DFT results

Compound, Symmetry, System, Functional, Result
raspite (PbWO4), "P21/c, no. 14", (10-1) face, DFT-r2SCAN, γ_surf 0.48 J/m^2
Ta2Mo, "I4/mmm, no. 139", -, r2SCAN+rVV10, volume per atom 17.0 Å3/atom